DFT results

formula, system, method, remark, lower bound on log10(r_uptake on Ru(0001) / r_uptake on HfO₂) at 150 °C, lower bound on log10(r_uptake on Ru(0001) / r_uptake on HfO₂) at 250 °C, "upper bound of log_10(r_Ru(0001)/r_HfO₂), r = uptake rate, at 150 °C", "upper bound of log_10(r_Ru(0001)/r_HfO₂), r = uptake rate, at 250 °C"
clean (0001) surface of ruthenium in comparison with amorphous HfO₂ bearing 6.7 OH per square nanometer, "initial uptake of tetrakis(dimethylamido)hafnium after the inhibitor acetylacetone (enol) (100 Pa; a full layer wherever it stays), precursor at 10 Pa", transition-state theory on rev-vdW-DF2//r²SCAN+rVV10 (no better than guessing on published processes), "this method missed its lab check on sticking probabilities; first steps on ideal surfaces, not a film's selectivity; one patch of a glass that a learned potential made; the limits are for a further step that takes 1 s or no time; this approach missed its lab check on selectivity; uptake on HfO2 may be too low", 9.1, 7.3, 15.3, 15.1